When RbMgH₂F in P4/mmm, no. 123 (uniaxial strain ε = +1.5% along [110]) is calculated with DD-RSH-CAM, the calculated minimum direct band gap is 6.766 eV.
We ran GGA-PBEsol on ordered GaMo₀.₅W₀.₅O₄F in P-4m2, no. 115 (uniaxial strain ε = +0.8% along [100]) and found that its calculated minimum direct band gap is 3.218 eV.